Crystal, Symmetry, Case, Method, Remark, Result
wurtzite AlN, -, "(10-10) face, t_film = 8.1 Å", PBE, -, ⟨dNN⟩ 1.836 Å; slab thickness between the outermost nuclei 6.253 Å; minimum interatomic distance 1.780 Å
Cd₂SeTe, No. 31, "(100) face, t_film = 8.9 Å", r2SCAN, -, ⟨dNN⟩ 2.659 Å; slab thickness between the outermost nuclei 7.480 Å; minimum interatomic distance 2.584 Å
In₃Al₂P₃As₂, No. 8, "(010) face, t_film = 6.1 Å", PBEsol, -, ⟨dNN⟩ 2.430 Å; slab thickness between the outermost nuclei 4.788 Å; minimum interatomic distance 2.331 Å
Ge₃Si₂C, No. 156, "(11-20) face, t_film = 7.4 Å", PBEsol, -, ⟨dNN⟩ 2.148 Å; slab thickness between the outermost nuclei 6.721 Å; minimum interatomic distance 1.800 Å
HfZrO₄, No. 65, "(100) face, t_film = 3.4 Å", r2SCAN, -, ⟨dNN⟩ 2.046 Å; slab thickness between the outermost nuclei 2.572 Å; minimum interatomic distance 2.026 Å
ScAgS₂, No. 160, "(11-20) face, t_film = 7.4 Å", PBEsol, -, ⟨dNN⟩ 2.430 Å; slab thickness between the outermost nuclei 5.944 Å; minimum interatomic distance 2.406 Å
MgZn₃S₂Se₂, No. 156, "(11-20) face, t_film = 7.8 Å", PBEsol, -, ⟨dNN⟩ 2.340 Å; slab thickness between the outermost nuclei 6.759 Å; minimum interatomic distance 2.236 Å
Li₂Sr₂CTe, No. 31, "(100) face, t_film = 6.2 Å", PBEsol, -, ⟨dNN⟩ 2.428 Å; slab thickness between the outermost nuclei 6.342 Å; minimum interatomic distance 1.295 Å
FeIr₃, No. 221, "(111) face, t_film = 8.7 Å", PBEsol, doubtful, ⟨dNN⟩ 2.569 Å; slab thickness between the outermost nuclei 6.413 Å; minimum interatomic distance 2.553 Å
Mg2SnO4, Pbam, "(010) surface, 4.9 Å film", PBEsol, -, ⟨dNN⟩ 1.915 Å; slab thickness between the outermost nuclei 3.434 Å; minimum interatomic distance 1.877 Å
NbS₂, No. 194, "freestanding sheet, 1-layer", PBE+D3(BJ), -, ⟨dNN⟩ 2.471 Å; height difference Δz between the highest and lowest atoms 3.132 Å; a-axis length 3.310 Å
NaTl-type LiAl, -, "(110) face, t_film = 6.7 Å", PBE, -, ⟨dNN⟩ 2.719 Å; slab thickness between the outermost nuclei 4.837 Å; minimum interatomic distance 2.677 Å
PtCdPb, No. 216, "(110) face, t_film = 6.9 Å", PBEsol, -, ⟨dNN⟩ 2.764 Å; slab thickness between the outermost nuclei 4.872 Å; minimum interatomic distance 2.703 Å
C, R-3m, "sheet, 3 layers", rev-vdW-DF2, -, ⟨dNN⟩ 1.423 Å; height difference Δz between the highest and lowest atoms 6.875 Å; average interlayer distance d 3.437 Å
K₂PtC₂, -, "(11-20)-cut slab, ~10 Å thick, indexed on the ordered crystal's axes, outermost K replaced by Na", PBEsol, -, ⟨dNN⟩ 1.973 Å; height difference Δz between the highest and lowest atoms 6.873 Å; first-neighbor distance from a substitutional site to the film's host atoms 2.512 Å
monoclinic ZrO₂, -, "(010) face, t_film = 5.2 Å", PBEsol, -, ⟨dNN⟩ 1.977 Å; slab thickness between the outermost nuclei 4.150 Å; minimum interatomic distance 1.928 Å